DFT results

PBEsol on HSE06 geometries gives F on O's site next to Li on Zn's site in InGaZnO4 (P2/m) (Ga and Zn ordered in rows, charge +1, spin 1/2, on the O site with 3 In and 1 Zn at a mean 2.12 Å, about Cs symmetry, nucleus: F with 1 Li at 2.08 Å and 3 In at 2.28 to 2.32 Å, part of the defect, 2.83 Å from the atom with the most spin) (remark: in a test radical the isotropic part was over 25% off the all-electron value) an a$_{iso}$(¹⁹F) of -5.31 MHz and a ¹⁹F axial hyperfine parameter (A∥ − a$_{iso}$)/2 of 7.55 MHz.